hybrid DFT (HSE06) gives Ti on Hf's site next to Y on Hf's site in monoclinic HfO2 in P21/c (in its lowest form at each charge) (remark: the pair may not be bound; the supercell may bias an open shell's anisotropy; not checked against measurements) a change in defect formation energy at -1.5% volumetric strain under hydrostatic deformation, charge state -3, Fermi level at the VBM of 252 meV, a change in defect formation energy at +1.5% volumetric strain under hydrostatic deformation, charge state -3, Fermi level at the VBM of -212 meV, a strain-induced shift in formation energy under -2% in-plane biaxial strain on (001), q = -3, E_F = E_VBM of 604 meV, a strain-induced shift in formation energy under +2% in-plane biaxial strain on (001), q = -3, E_F = E_VBM of -528 meV, a ΔE^f (q = -3, E_F = E_v, σ ∥ [100], ε = -1%) of 193 meV and a ΔE^f (q = -3, E_F = E_v, σ ∥ [100], ε = +1%) of -194 meV.